Simulation summary

With PET-MAD-S 1.6 (machine-learned potential), we obtain for Y4PoTe3 (Pm-3m) (remark: doubtful: the cell and its end members may not have kept one structure) an energy relative to the composition-weighted average of YPo and YTe in their Fm-3m forms of 9.364 meV per atom.